Simulation summary

According to optB88-vdW//rev-vdW-DF2, the reaction CH3CH2I* → CH2CH2I* + H* on Ir(111) precovered with 7.8 Cl per nm² (1.03 nm² cell) (remark: not checked against measurements; the search may have missed a lower arrangement of the layer) has a reaction energy (each species adsorbed separately) of 1.03 eV.
According to rev-vdW-DF2, the step Si₃H₈* → SiH₃SiHSiH₃* + H* on EtCp-precovered CoSi(100) (Co/Si termination, 1.9 EtCp nm⁻²) (1.56 nm² cell) (remark: not checked against measurements; it may split as it lands) has a reaction energy (each species adsorbed separately) of -0.41 eV.
According to r²SCAN+rVV10//rev-vdW-DF2, the reaction Hf(CH3)(Cp)* → Hf(CH3)* + (Cp)* on Hf/N-terminated HfN(100) (remark: this method puts whole depositions too far uphill) has a reaction energy (each species adsorbed separately) of 1.18 eV.
According to rev-vdW-DF2//r²SCAN+rVV10, the reaction O-AlMeCl* + OH → O-AlCl(CH2)* + H2O (hydrogen abstraction by a radical; following O-H* + AlMe2Cl → O-AlMeCl* + CH4; the grafted Al is bonded to one O and one OH of the surface) on α-cristobalite SiO₂(101) surface with 4.9 single silanol groups/nm² (1.63 nm² cell) (remark: not checked against measurements) has a reaction energy (from the separated reactants to the separated products) of -0.86 eV, a reaction energy (from the separated reactants to the adsorbed products, before desorption) of -1.21 eV and a desorption energy of the gaseous product of 0.36 eV.
At the r²SCAN+rVV10//rev-vdW-DF2 level, the reaction SiH4* → SiH3* + H* on Ni-terminated δ-Ni2Si(100) (axes b < a < c) precovered with 2.9 CH2CHCH2 per nm² (1.05 nm² cell) (remark: not checked against measurements; the layer rearranges into a higher form than its reference, and a lower one may exist) shows a reaction energy (each species adsorbed separately) of -0.17 eV.
According to r²SCAN+rVV10, the etch step (*F)(*PH)GaF2 → the surface without it + GaF3(g) (GaF3 leaving; once the site has reacted with 3 HF) on bare GaP(110) (1.25 nm² cell) (remark: not checked against measurements; it's only for a move to another site) has a reaction energy (to the adsorbed products, before desorption) of 0.06 eV.
According to rev-vdW-DF2//r²SCAN+rVV10, the ligand transfer F* + Si(CH3)4 → CH3* + SiF(CH3)3, which hands CH3 to a top Pb atom (originally bonded to 7 F) on PbF₂(111) in the β phase (1.35 nm² cell) (remark: not checked against measurements; a surface atom is also pulled from its site; may include a rearrangement of the surface) has a reaction energy (from the separated reactants to the separated products) of 1.05 eV, a reaction energy (from the separated reactants to the adsorbed products, before desorption) of 0.51 eV and a desorption energy of the gaseous product of 0.54 eV.
According to r²SCAN on r²SCAN+rVV10 geometries, the reaction Si-O + HCl → Si-Cl + H-O of one molecule with one Si-O bond in MgSiO₃ glass (at one 1.73 Å bond picked as typical, with the attacked Si bonded to 4 O, and the leaving O to 2 Si and 1 Mg at angles of 120° and 132° to the bond) (remark: the same calculation in r2SCAN+rVV10 missed its lab check on reaction energies; a learned potential made the glass; other bonds change too; the search is unsure in glasses with a metal; the molecule falls apart with no barrier) has a reaction energy (from the free gas and the empty glass, negative if favourable) of 1.14 eV.